compound & space group & lab value & functional & ΔE$_f$ [eV/atom] \\
\hline
YScMg$_4$ intermetallic & Immm & - & r2SCAN & -0.03 \\
lanthanum cerium actinium nitride (La$_4$Ce$_3$AcN$_8$) & R$\bar{3}$m & - & r2SCAN & -1.54 \\
WAl3 & C2/m & - & r2SCAN & -0.20 \\
zirconium platinum oxide (Zr$_6$PtO) & P$\bar{1}$ & - & r2SCAN & -0.97 \\
PrBr$_2$Cl & P2$_1$/m & - & r2SCAN+rVV10 & -2.38 \\
C11H10N4O & Aea2 & - & r2SCAN+rVV10 & -0.10 \\
Hf$_4$ZrMo intermetallic & C2/m & - & r2SCAN & 0.02 \\
barium platinum phosphide (Ba$_2$Pt$_5$P) & I4mm & - & r2SCAN & -0.86 \\
n = 2 Ruddlesden–Popper phase SrPr$_2$Al$_2$O$_7$ & - & - & r2SCAN & -3.47 \\
rubidium thallium barium iodide (Rb$_3$Tl$_3$BaI$_8$) & R$\bar{3}$m & - & r2SCAN+rVV10 & -1.35 \\
Ba$_4$SrInGa$_5$ intermetallic & P$\bar{6}$m2 & - & r2SCAN & -0.52 \\
rubidium manganese tin iodide (Rb$_2$MnSnI$_6$) & R$\bar{3}$ & - & r2SCAN+U+rVV10 & -1.07 \\
Y$_4$BCl$_6$ & Pbam & - & r2SCAN+rVV10 & -2.15 \\
ordered Rb$_{1.5}$Na$_{0.5}$MnO$_4$ & P$\bar{3}$m1 & - & r2SCAN+U & -1.67 \\
aluminum vanadium chloride (AlVCl$_6$) & C2/c & - & r2SCAN+U+rVV10 & -1.63 \\
MnAl$_3$ intermetallic & P4$_2$/mnm & MnAl3 (phase not stated): formation enthalpy = -15.3 kcal/mol (298 K) & r2SCAN & -0.13 \\